triclinic Ge4SeS3 [P-1], substitutional niobium on the germanium site, ordered compound, not a random alloy, Wyckoff site 2i, 3 × S at d_avg = 2.44 Å / DD-RSH-CAM / nearest-neighbor Nb-S distance (charge state -1): 2.51 angstrom / off-center displacement of Nb (charge state -1): 0.80 angstrom